| formula | space group | case | theory | remark | result |
|---|---|---|---|---|---|
| ScF₃ in its bulk form | Pm-3m | etch reaction ScF3(s) + CH3OH(g) → ScF2(OCH3)(g) + HF(g) | RPBE//r2SCAN+rVV10 | only r2SCAN+rVV10 has a lab check's verdict | energy change of the overall reaction per etched atom 3.00 eV |
| α-SnO | P4/nmm | interstitial K | DD-RSH-CAM + a hydrogenic model with r2SCAN's band mass | an unsure finite-size correction; a lower state may be missing; the host's gap may be too wide; this method missed its lab check | ε(+1/0) − E_v 0.49 eV; E_c − ε(+1/0) 0.01 eV |
| a-InGaZnO₄ model prepared by cooling at 270 K/ps | - | O atom (bonded to 1 In and 2 Ga; to 2 Ga and 1 Zn without the defect; 2.66 Å from the defect) at interstitial H (charge +1; as a hydroxyl; nearest metals Ga at 2.4 Å, Zn at 2.4 Å, Zn at 2.6 Å, Zn at 2.9 Å and Zn at 3.2 Å) | r²SCAN | such values missed their lab check; a learned potential made the glass | oxygen-17 quadrupolar coupling C_Q 4.94 MHz; asymmetry η_Q of the quadrupole coupling tensor 0.46 |
| gaseous GaBr2I | - | name: dibromoiodogallium | ωB97X-D3(BJ) | - | distance from central Ga to ligand Br 2.254 Å; r(Ga-I) 2.431 Å; angle between two Ga–Br bonds 119 deg; Br-Ga-I bond angle (min.) 120 deg; maximum Br-Ga-I angle 121 deg |